Simulation summary

trigonal BaIrSbO6 [P312], neutral vacancy on the O sublattice (V_O), 27-atom cell by BLYP → theoretical largest spacing between adjacent energy levels near the Fermi level 0.746 eV, theoretical gap between the highest occupied and lowest unoccupied levels 0.000 eV